We ran ωB97M-V//r2SCAN+rVV10 on the etch step (*O)3Si(OH) + HCl(g) + H2O(g) → (*O)3SiCl + H2O(g) + H2O(g) (HCl replacing OH, with H2O as the proton's relay) on OH-covered amorphous SiO₂ (4.1 nm⁻²) (Si site with initial Si–O bond lengths of 1.59, 1.61, 1.64 and 1.65 Å, cell area 1.45 nm²) (remark: r2SCAN+rVV10 missed its lab check on barriers; a higher saddle may lie on the way; one patch of a glass that a learned potential made; one site of one small amorphous model; the saddle covers only a later part of the step; the surface is metastable, as it has a lower form) and found that its intrinsic activation energy (relative to the adsorbed reactant) is 1.09 eV, its relative energy of the transition state, with the separated reactants as zero is 0.08 eV and its effective activation energy E_a,eff (largest uphill climb from any state to a later one, desorption included) is 1.45 eV.